DFT results

r²SCAN+rVV10 predicts that the etch step (*C)2(*CF)CF + F(g) → (*C)2CF2 + *CF• (F• breaking the C-C dimer bond) on dimerized diamond(100)-(2×1) surface with a full monolayer of F, one per dimer atom (cell area 1.01 nm²) has a C-F distance of the newly formed bond in the product of 1.35 Å.